First-principles data

compound & symmetry & case & functional & ordering energy ΔE$_{ord}$ from a machine-learned interatomic potential, in cells optimised with that potential and not with DFT [meV atom⁻¹] \\
\hline
Cs$_2$Tl$_2$PdSn$_2$Te$_9$ & Fmmm, no. 69 & pair: Cs Tl & a learned potential, in random cells that it relaxed and DFT didn't & 15 \\
YHfN$_2$ & R$\bar{3}$m, no. 166 & pair: Hf Y & a learned potential, in random cells that it relaxed and DFT didn't & 43 \\